First-principles data

| Crystal | Space group | System | Theory | Remark | Result |
|---|---|---|---|---|---|
| cubic boron nitride | - | Ni atom occupying a B lattice site (NiB), charge 0, spin 3/2, about Td symmetry, nucleus: B with 4 N at 1.53 to 1.58 Å, 2.6 Å from the atom with the most spin, mean of 12 alike | HSE | - | local spin population from Voronoi analysis 0.003 electrons; integrated s spin density inside the atomic PAW sphere -0.001 electrons; p-orbital spin population in the atom's PAW sphere -0.003 electrons |
| amorphous Ga-Zn-O with Ga:Zn = 2:1 | - | Ga atom (bonded to 4 O; 3.49 Å from the defect) at an O vacancy holding one H (charge -1; as H on metal; the missing O was bonded to 3 Ga; nearest metals Ga at 1.6 Å, Ga at 1.7 Å, Ga at 2.2 Å, Zn at 3.3 Å and Ga at 3.5 Å) | HSE06 on r2SCAN geometries | such values missed their lab check; a learned potential made the glass; metals trap two of the electrons | ⁷¹Ga quadrupole coupling C_Q (eQV_zz/h) 31.7 MHz |
| ZnInGaO4 | R3m | As on In's site, ordered model, charge +2, no free-carrier scattering, 1e20 defects/cm³ | r2SCAN + T-matrix and Boltzmann transport | this method missed its lab check on dopants that give free carriers; the defect's scattering is probably a little low; the real, disordered material conducts heat much less well | lattice thermal conductivity along the c axis at 300 K 15.2 W/m-K |
| intermediate in the aqueous cleavage of the Si-H bond of Si(CH3)3-H (a cluster model of hydrogen-rich SiC or SiCO) by water | - | 3 further explicit waters, in pure water, direct path with no adduct; at this point: with the bond broken and a new group on the center | ωB97M-V/SMD//B3LYP-D4 | - | q_IAO(central Si) 1.58 e; leaving H atom charge (IAO) -0.79 e; WBI of the newly formed Si–O bond 0.57 |
| the transition state of the gas-phase reaction Ru(EtCp)(dmpd) + Si(NH2)4 → Ru(EtCp)(NH2) + Si(NH2)3(CH(C(CH2)(CH3))2) | - | singlet path, step 2 of 2; second reactant: a molecular model of an amino group; surface modeled: silicon nitride; dmpd: 2,4-dimethylpentadienyl | ωB97X-D3(BJ) | another of the model's groups binds in the highest saddle, which may lie too low | imaginary-mode wavenumber (magnitude) 78 1/cm; Ru–N bond length (additional bond between the reactants) 2.15 Å; Ru-N MBO (additional reactant–reactant bond) 0.46; Hirshfeld group charge Q of the atoms originating from the first reactant 0.06 e |
| AlN(0001) with a 3:4 ratio of adsorbed F to top-layer Al | - | surface Al atom (bonded to 3 N, and to C and Zn of the adsorbate; 1.7 Å below the adsorbate-free surface's top heavy atom; one of 2 alike) beside intact adsorbed ZnEt2, coverage 1.00 × 10¹⁴ cm⁻² | r2SCAN ΔSCF on r2SCAN+rVV10 geometries | its lab check passed, but had no case like this; the slab has an unscreened polarization field; at best metastable, as a reacted form is lower; a bond of the surface opens | final-state relaxation term in BE(Al 2p3/2) − BE(substrate Al 2p3/2) -0.01 eV |
| wurtzite ZnS with Mg on 33.3% of the cation sites | - | stress-free, one quasi-random Zn32Mg16S48 cell, single domain | HSE | not checked against measurements | piezoelectric coefficient d33 4.3 pm/V; piezoelectric coefficient d31 -2.2 pm/V; piezoelectric coefficient d15 -5.6 pm/V; effective thin-film piezoelectric constant d33,f, clamped in plane, along c 2.67 pm/V |
| amorphous In-Ga-O with In:Ga = 1:1 | - | O vacancy holding one H (charge 0; as H on metal; the missing O was bonded to 3 In and 1 Ga; nearest metals Ga at 2.1 Å, In at 2.5 Å, In at 2.7 Å, In at 3.2 Å and In at 3.2 Å) | r²SCAN | not checked against measurements; a learned potential made the glass; this form is never the stable one in HSE06 | standard deviation of the full EPR spectrum due to In, Ga and H hyperfine splittings 717.5 mT; standard deviation of the full EPR spectrum due to In, Ga and H hyperfine splittings excluding the largest-contributing nucleus 12.8 mT; effective fraction of the ~180-atom cell over which the spin is delocalised (participation ratio) 0.022 |
| titanium monoaluminide (TiAl) | P4/mmm | L1_0 phase under (110) equibiaxial tension with the out-of-plane stress relaxed | r²SCAN | - | average in-plane true stress at 0.8% biaxial strain 1.83 GPa; average in-plane true stress at 2% biaxial strain 4.46 GPa; average in-plane true stress at 4% biaxial strain 8.48 GPa |
| iridium dioxide (IrO2) | P42/mnm | Ga solute, chemical potentials bounded by the elemental phases or spontaneous vacancy formation, competing compounds not considered | optB86b-vdW on r2SCAN geometries | the same calculation in r2SCAN missed its lab check | Q (V_Ir mechanism, equilibrium, Ir-rich, from the most stable site) 7.70 eV; equilibrium activation energy for diffusion by the Ir vacancy mechanism, relative to its most stable site (O-rich limit) 4.86 eV |
| otherwise H-terminated 4H-SiC(000-1) with bilayer steps | - | reaction H(g) + F* → HF(g) (abstraction by a radical) at a surface Si atom at a step's edge, H bonded to a neighbouring Si, A = 2.62 nm² per cell | transition-state theory on rev-vdW-DF2//r2SCAN+rVV10 | r2SCAN+rVV10 missed its lab check on barriers | log10(rate/s⁻¹) per free site from the gas at 1 Torr, 1100 °C 1.8; log10(rate/s⁻¹) per free site from the gas at 1 Torr, 1350 °C 2.5; log10(rate/s⁻¹) per free site from the gas at 1 Torr, 1600 °C 3.0 |
| aluminium arsenide (AlAs) | - | H–H complex (H_i–H_i), charge 0, nearly D2d symmetry, atom: the other of the defect's two H, with 1 H as neighbours | r²SCAN | - | single-atom spring constant k_max along the stiffest direction with all other atoms clamped 29.4 eV/Å²; on-site force constant along the intermediate principal axis (all other atoms fixed) 1.60 eV/Å²; lowest eigenvalue of the single-atom Hessian (all other atoms frozen) 0.36 eV/Å²; harmonic zero-point energy difference (H minus D) 55 meV |
| Zn-doped SiGe (F-43m, 7.3×10²⁰ cm⁻³, 3.12% of Ge sites substituted) | - | neutral dopants arranged periodically in an ordered alloy, fixed undoped r2SCAN cell, without spin-orbit interaction | HSE06 on r2SCAN geometries | not checked against measurements; the band is ill-defined at some k-points; the Fermi level is uncertain | εv − εF 0.412 eV; depth of EF below the CB edge 1.285 eV |
| hafnon (hafnium orthosilicate) | - | Si–H complex (Si_Hf–H_i), charge 0, spin 1/2, about C1 symmetry, nucleus: O with 1 H at 0.98 Å, 1 Si at 1.64 Å and 1 Hf at 2.28 Å, 2.87 Å from the atom with the most spin | HSE | this charge is never the stable one | smallest-magnitude principal value of the ¹⁷O hyperfine tensor -34.0 MHz; principal component of A(¹⁷O) with the second-largest magnitude -34.6 MHz; ¹⁷O HFC principal value Aii (greatest in magnitude) -48.7 MHz; core contribution to the ¹⁷O Fermi contact term 2.91 MHz |
| [Ta(C4H3O5)(OH)3]- in aqueous media | - | distorted octahedral, singlet, ligand bound by 1 alcohol O and 2 carboxyl O; ligand, in any protonation state: L-malate | ωB97M-V/SMD//B3LYP-D4 with no outer waters | - | Ta–O Wiberg bond order to the ligand's alcohol group 0.79; smallest Ta–O_carboxyl WBI 0.44; highest Ta–O(carboxyl) Wiberg bond order 0.45; lowest Ta–hydroxide bond order (Wiberg) 0.90; Ta–OH Wiberg bond order (highest value) 0.93 |
| amorphous In-Zn oxide (In:Zn = 2:1) | - | Zn atom (bonded to 4 O; 3.66 Å from the defect) at an O vacancy holding two H (charge +2; as one H on metal and a hydroxyl; the missing O was bonded to 1 In and 2 Zn; nearest metals Zn at 1.7 Å, In at 2.1 Å, Zn at 2.5 Å, In at 3.4 Å and In at 3.5 Å) | LAK on r2SCAN geometries | such values missed their lab check; a learned potential made the glass | ⁶⁷Zn quadrupole coupling constant (C_Q) -13.8 MHz |
| Mn-on-Ru substitutional defect at a CsCl-type RuAl Σ5 (210)[001] symmetric tilt CSL boundary | - | boundary loaded with 0.84 solute atoms per nm² | LDA + Landauer transport | the same calculation in r2SCAN missed its lab check on pure metals' clean boundaries; what a magnetic solute adds depends strongly on the functional; may not be converged | excess specific resistance relative to the clean boundary 0.15 fΩ m²; Sharvin-corrected specific resistance 1.83 fΩ m²; mean reflection coefficient for electrons 71.0 %; area-normalized Landauer conductance 0.3874 ×10¹⁵ S/m² |
| Al3Hf | I4/mmm | freestanding [001]-oriented nanowire, 0.44 nm in diameter,, D0_22, 8-atom repeat unit (Al6Hf2) | RPBE on rescaled r2SCAN geometries | not checked against measurements; partly reconstructed from the ideal cut | energy per atom relative to the bulk crystal at 0 K 1.658 eV atom⁻¹; effective surface energy γ_eff at 0 K (excess energy per nominal area) 1.68 J/m2 |
| Ta4N3 | I4/mmm | interstitial Mo diffusion, rock-salt (B1) derivative with ordered vacancies | PBEsol on r2SCAN geometries | not checked against measurements; a lower path may be missing | migration energy for three-dimensional diffusion 2.74 eV; transition-state solution energy of Mo, highest saddle, vs. elemental bulk Mo 10.89 eV |
| monoclinic HfO2 | P21/c | Ba on Hf's site next to F on O's site, charge 0, spin 1/2, on the O site with 3 Hf at a mean 2.08 Å, about C1 symmetry, nucleus: O with 3 Hf at 2.00 to 2.88 Å, 1 O at 2.04 Å and 1 Ba at 2.45 Å, 2.04 Å from the atom with the most spin | HSE | this charge is never the stable one | p-orbital spin population in the atom's PAW sphere 0.379 electrons |
| bixbyite indium sesquioxide | Ia-3 | N–Zn complex (NO–ZnIn), lowest formation energy configuration for each q | r²SCAN | the supercell may bias an open shell's anisotropy; not checked against measurements | lowest eigenvalue of the elastic dipole tensor in charge state +3, with the Fermi level at the VBM (positive for lattice expansion) 7.5 eV; intermediate principal value of the elastic dipole tensor (positive = expansive) for charge state +3, Fermi level at the VBM 10.3 eV; maximum eigenvalue of the elastic dipole tensor Pij for q = +3 and EF = E_VBM (positive = expansive) 16.0 eV |
| rutile GeO2 | P42/mnm | Al on Ge's site next to F on O's site, charge 0, atom: O with 2 Ge at 1.86 to 1.87 Å and 1 Al at 1.87 Å, 1.9 Å from the defect | PBEsol ΔSCF on r2SCAN geometries | such values missed their lab check | O 1s core-level binding energy shift from the defect-free crystal -0.37 eV |
| the reaction Ir(hfac)(CO)2* + O* → Ir(CO)2* + CF3C(O)2CHC(CF3)O* on Ir(100) | - | hfac: hexafluoroacetylacetonate | r2SCAN+rVV10//rev-vdW-DF2 | this method puts whole depositions too far uphill | ΔE of reaction with adsorbates at infinite separation -0.21 eV |
| Ru(0001) with no preadsorbed species | - | band of the wag of CH2 bonded to C and three Ru (one mode per cell) at the reacting site before the step ZnEt* → Zn* + Et* (earlier: ZnEt2 dissociates at its bond to Et), in-plane cell area of 1.0 nm² | GGA-PBEsol | such values missed their lab check in r2SCAN+rVV10 | harmonic frequency 1433 1/cm |
| N replacing one Si atom near the interface of the Si3N4/Si(001) stack after H addition | - | Si side of interface 1, d = 2.1 Å | HISS | one site in one model; includes a wider rearrangement of the stack; not checked against measurements | energy gain on capture of a free H atom (positive if bound) without change of the charge state +1 2.48 eV; energy gain on capture of a free H atom (positive if bound) without change of the charge state 0 3.68 eV; energy gain on capture of a free H atom (positive if bound) without change of the charge state -2 2.34 eV; energy required to remove H as a free atom with EF at the top of the Si valence band 3.04 eV; hydrogen binding energy referenced to the free atom for a Fermi level in the middle of the silicon band gap (positive when bound) 3.68 eV; binding energy relative to an isolated H atom with the Fermi level at the Si conduction band minimum (positive = bound) 3.47 eV |
| gas-phase insertion Pt(MeCp)(CH3)3 + SiHCl → Pt(SiHClCH3)(MeCp)(CH3)2 | - | - | transition-state theory with Eckart tunneling on ωB97M-V//ωB97X-D3(BJ) | this method missed its lab check on rates; may be far slower at low pressure | log10 of the bimolecular rate constant in cm³/(molecule·s) at 100 °C (high-pressure limit) -19.2; log10 of the bimolecular rate constant in cm³/(molecule·s) at 200 °C (high-pressure limit) -18.4; log10 of the bimolecular rate constant in cm³/(molecule·s) at 300 °C (high-pressure limit) -17.9; log10 of the bimolecular rate constant in cm³/(molecule·s) at 400 °C (high-pressure limit) -17.5 |
| C on Si's site near the interface of nitrided SiO2 on 4H-SiC(11-20) | - | 6.8 Å into the 4H-SiC from interface 1, at a site bonded to 4 C | r²SCAN | one site in one model; shallow levels aren't counted | thermodynamically stable charge state over the entire 4H-SiC band gap 0.00 e |
| interstitial Hf in amorphous Ta39Al14N47 | - | starting positions at the largest voids, after relaxation, mean over sites | RPBE on r2SCAN geometries | not checked against measurements; a learned potential made the glass; an estimate, as the glass settled further at some sites | E_sol (ref. bulk Hf) 0.05 eV |
| α-cristobalite SiO2(101) with single silanols (one OH per surface Si) at 4.9 per nm² | - | reaction O-Mn(EtCp)* + H2S → O-Mn(SH)* + EtCpH (co-reactant's ligand exchange; following O-H* + Mn(EtCp)2 → O-Mn(EtCp)* + EtCpH; the grafted Mn is bonded to one O and one OH of the surface), A = 1.63 nm² per surface cell | ωB97M-V//r2SCAN+rVV10 | not checked against measurements | ΔE_ads before reaction (negative if bound) -0.49 eV; ΔE_rxn from the separated reactants to the separated products 0.26 eV; reaction energy ΔE, separated reactants → separated products, at the most favorable site found 0.03 eV; energy of reaction from isolated reactants to adsorbed products, before any product desorbs -0.63 eV; desorption energy of the gas-phase product 0.89 eV |
| otherwise clean Si0.5Ge0.5(001)-(2×1) coherently strained to Si (−2.0% strain) | - | reaction GaCH3* → Ga* + CH3* (decomposition of an adsorbed fragment; the group's CH3 moves to a surface Ge atom that is bonded to its site) bridging neighbouring atoms of two dimers in one row (Si and Si), A = 2.36 nm² per surface cell | RPBE//r2SCAN+rVV10 | r2SCAN+rVV10 missed its lab check on barriers; one random arrangement of the alloy; the reference surface relaxed to a lower form | activation energy Ea 1.11 eV; energy barrier of the reverse step 1.54 eV |
| (110) face of silicon whose topmost atoms each carry a single hydrogen atom | - | Ru atom (in HO4Ru; bonded to H and 4 O, and to 2 Si of the surface) of reacted RuO4 (split into HO3Ru (with H from the slab, on Si) and O (on Si)), coverage 0.80 × 10¹⁴ cm⁻² | PBEsol ΔSCF on r2SCAN+rVV10 geometries | its lab check passed, but had no case like this; its calibration, in a metal, may not carry over; other products may be lower; less sure for a transition metal in a compound | Ru 3d5/2 core ionization energy (relative to the vacuum level of the surface with no adsorbate, calibrated using one experimental peak) 285.09 eV |
| bare Cu(100) | - | reaction N2H4 → NH2* + NH2* (dissociative adsorption), 1.01 nm² cell | rev-vdW-DF2//r2SCAN+rVV10 | not checked against measurements | ΔE_ads before reaction (negative if bound) -0.98 eV; overall reaction energy, from the separated reactants to the product -2.32 eV |